r2SCAN predicts that Tl2Si3O7 (P-421m) has a formation energy of -2.4 eV per atom.
HSE06 predicts that CeIn(BO3)2 (R-3) has a formation energy of -2.7 eV per atom.
HSE06 gives CaMgAl2Sn2N6 (Cm) a formation energy of -0.7 eV per atom.
optB86b-vdW gives BiTeSe4 (P2/m) a formation energy of -0.1 eV per atom.
r2SCAN predicts that Zr8V7Ge8 (P-4m2) has a formation energy of -0.7 eV per atom.
r2SCAN predicts that Heusler LaCu2In has a formation energy of -0.3 eV per atom.
r2SCAN gives Cs2Ca4SiAs2 (P-3m1) a formation energy of -0.8 eV per atom.
r2SCANh predicts that ZnBe3Te4 (P-43m) has a formation energy of -0.5 eV per atom.